Q: What does ωB97X-D3(BJ) give for gaseous Rh(PF3)3⁻ (singlet, anion of: tris(trifluorophosphine)rhodium)?
A: The Rh-P distance (center to ligand) is 2.142 Å and the P-Rh-P angle is 115 degrees.

Task: estimate the ωB97X-D3(BJ) result for gaseous Rh(PH3)⁻ (triplet, anion of: (phosphine)rhodium) (remark: a ground state's spin is unsure; more diffuse functions might bind the anion more).
Answer: Rh-P distance 2.134 Å